Zr2SrBaO6 (Pmm2) by r2SCAN (remark: doubtful) → hole effective mass m_h* harmonically averaged over directions 1.315 m₀
Al3InZn2O8 (Cm), -1.5% biaxial strain in the (100) plane by PBE+D3(BJ) (remark: doubtful) → hole effective mass m_h* harmonically averaged over directions 1.999 m₀